GAM predicts that Pb<sub>Sb</sub> in tetragonal AgSbTe<sub>2</sub> (silver antimony ditelluride) in I4<sub>1</sub>/amd, No. 141 (1 in 8) has a calculated highest occupied to lowest unoccupied eigenvalue gap of 0.000 eV.
HSE06 hybrid DFT gives tetragonal ordered Ge<sub>0.25</sub>Si<sub>0.75</sub> in P-4m2, No. 115 a lattice parameter a of 3.886 Å, a unit cell dimension c of 10.98 Å, a crystal density of 3.142 g cm⁻³, an avg. NN distance r<sub>NN</sub> of 2.374 Å and a minimum pair distance r<sub>min</sub> (H atoms omitted) of 2.362 Å.
SOGGA11 gives monoclinic Au<sub>8</sub>CdCu<sub>5</sub>Zn<sub>2</sub> in Cm, No. 8 (close pair) a N(E) within ~0.4 eV of E<sub>F</sub> of 0.310 states/eV per atom.
r2SCAN+rVV10 gives the tetragonal Mg<sub>4</sub>ZnGa (110) surface in P4/mmm, No. 123 (4.6 Å film) a vacuum work function of 3.65 eV.